With HISS, we obtain for a Ga dangling bond (two Sb and one O neighbours) near the interface of Al2O3 on Ga-terminated GaSb(001) (0.2 Å into the GaSb from interface 1, the upper cation-terminated (001) face of GaSb against Al2O3, total charge 0, reaction: Ga• + HF → Ga-F + H) (remark: one path at one site in one model; the released atom ends up bonded, not free; an end point may not be fully relaxed; the products have a lower arrangement; not checked against measurements) a final-state energy relative to the isolated neutral dangling bond and gas-phase HF of -0.44 eV.